First-principles data

Cu2Sb3 in R-3c, No. 167 was studied in HSE06, where its calculated band gap equals 0.00 eV.
Within mBEEF, a (100)-oriented surface of BaAuIn2Si in I4mm, No. 107 (t_film = 9.2 Å) is found to have a work function of 3.71 eV.
Within r²SCAN, Ga substituting for Al in NbCo3Al2 in P4/mmm (1 in 8) is found to have a substitution energy of 0.64 eV.
Within r²SCAN, a neutral vacancy on the Co sublattice (VCo) in Sc2IrCo in Fm-3m, No. 225 (periodic cell with 32 atoms) is found to have a density of states within about 0.4 eV of the Fermi level of 0.439 states/eV per atom, a spin polarisation near the Fermi level of -10.07 %, a net spin moment of the cell of 2.533 μB and a largest spin moment on one atom of 1.312 μB.